Calculated properties

Q: What does r2SCAN ΔSCF on r2SCAN+rVV10 geometries give for a C atom (in C8H21N2Si; bonded to 2 H, N and C; C-N 1.46 Å, C-C 1.52 Å; one of 2 alike) of reacted SiH2(NEt2)2 (split into C8H21N2Si (on W) and H (on W)) on adsorbate-free W (110) facet (coverage 0.67 × 10¹⁴ cm⁻²) (remark: not checked against measurements; other products may be lower)?
A: The initial-state part of the C 1s shift (relative to C bonded to 2 H, N and C in gaseous SiH2(NEt2)2, after adding the adsorbate-free surface's work function) is 1.28 eV.

Task: estimate the HISS result for a native silicon interstitial (Si_i) in diamond cubic Si [No. 227] (total magnetic moment 1 μB for q = +1 and 0 μB for q = 0, metastable configuration at q = 0) (remark: one charge is never the lowest (negative U); one vibration describes it poorly; such barriers missed their lab check, and real ones can be far lower).
Answer: Marcus activation energy for electron capture by the defect in charge state +1 0.02 eV and Marcus-theory energy barrier to hole capture, initial charge 0 0.25 eV

Task: estimate the DFT-HSE06 result for F on O's site next to Y on Zr's site in HfZrO4 [Pc] (an ordered alloy, in its lowest form at each charge) (remark: not checked against measurements).
Answer: ε(0/2−) − E_v 5.44 eV, shift per unit pressure of the (0/-2) defect level measured from the valence band edge, E_T − E_V 12 meV/GPa and pressure coefficient of the (0/-2) transition level relative to the conduction band, as depth below the CBM -1 meV/GPa

Task: estimate the harmonic transition-state theory on r2SCAN+rVV10//rev-vdW-DF2 result for the fragmentation of adsorbed MoO(OH)Br2 into MoOBr2 and OH adspecies on Si-terminated Mo5Si3(110) (remark: the same calculation in rev-vdW-DF2 missed its lab check on barriers).
Answer: log10(k_f/s⁻¹) at 200 °C 9.9, log10(k_f/s⁻¹) at 300 °C 10.6, log10(k_f/s⁻¹) at 400 °C 11.1 and common logarithm of the rate constant of the back reaction in s⁻¹ per site, at 300 °C and unit coverages 9.0

Q: What does LAK on r2SCAN geometries give for an In atom (neighbours O at 2.06, 2.13, 2.16 and 2.20 Å; H at 1.85 Å; nearest metal Zn at 3.10 Å; 1.85 Å from the defect) at an O vacancy holding one H (charge -1; as H on metal; the missing O was bonded to 4 In; nearest metals In at 1.8 Å, In at 1.9 Å, In at 2.1 Å, In at 2.8 Å and Ga at 3.7 Å) in amorphous oxide with a metal composition of In:Ga:Zn = 5:1:3 (remark: such values missed their lab check, which had only other elements; a learned potential made the glass; it may ionize in a larger cell; metals trap two of the electrons, and in HSE06 such forms are almost never as stable as charge +1)?
A: The nuclear quadrupole interaction constant C_Q(¹¹⁵In) is 142 MHz and the asymmetry η_Q of the quadrupole coupling tensor is 0.58.

Task: estimate the harmonic transition-state theory on optB88-vdW//rev-vdW-DF2 result for CH3CH2OH* dissociation to CH2CH2OH* + H* on CH2CHCH2/Rh(111) with 3.0 CH2CHCH2 species/nm² (1.01 nm² surface supercell) (remark: the same calculation in rev-vdW-DF2 missed its lab check on clean surfaces' barriers).
Answer: log10(k_f/s⁻¹) at 200 °C 1.9, log10(k_f/s⁻¹) at 300 °C 3.6, log10(k_f/s⁻¹) at 400 °C 4.7 and common logarithm of the rate constant of the back reaction in s⁻¹ per site, at 300 °C and unit coverages 6.8

Q: What does r2SCAN+rVV10//rev-vdW-DF2 give for cyclo[CH2CH2CH2CH2CH2] adsorbed on Mo/Si-terminated tetragonal MoSi2(110) (remark: the same calculation in rev-vdW-DF2 missed its lab check on binding energies)?
A: The G_ads (harmonic), 10 Pa, 200 °C is 0.51 eV, the G_ads (harmonic), 10 Pa, 300 °C is 0.75 eV and the G_ads (harmonic), 10 Pa, 400 °C is 0.98 eV.

Task: estimate the DFT-r2SCAN result for a Zn atom (bonded to 5 O; 3.37 Å from the defect) at an O vacancy holding one H (charge -1; as H on metal; the missing O was bonded to 3 In and 1 Zn; nearest metals In at 1.6 Å, In at 2.0 Å, Zn at 2.3 Å, In at 2.7 Å and In at 3.6 Å) in amorphous indium zinc oxide with an atomic In:Zn ratio of 1:3 (remark: not checked against measurements; a learned potential made the glass; it may ionize in a larger cell; metals trap two of the electrons, and in HSE06 such forms are almost never as stable as charge +1; without the cell's charged background, about 0.2 eV higher per unit of positive charge; with the core hole its sign may differ).
Answer: initial-state zinc 1s core-electron binding energy minus its mean value in the film without defects -0.14 eV and initial-state chemical shift of the Zn 1s XPS binding energy from the same atom's defect-free value 0.05 eV